- amorphous SiO2 with 4.1 OH per nm², reaction [C4H7O2]* + Ru(tmm)(CO)3 → [C4H7O2]Ru(tmm)(CO)2* + CO (Ru(tmm)(CO)3 = tricarbonyl(trimethylenemethane)ruthenium) at a full inhibitor layer of butanoic acid (bound by nPrCOOH + OH* → C4H7O2* + H2O; 3.4 per nm²), 1.45 nm² cell, gas at 10 Pa: transition-state theory on ωB97M-V//r2SCAN+rVV10 (remark: not checked against measurements; an unconfirmed saddle; one patch of a glass that a learned potential made; the slab has a lower form; with estimated vibrations) log10 of the rate constant of the reaction from the adsorbed state in s⁻¹ (250 °C) -5.4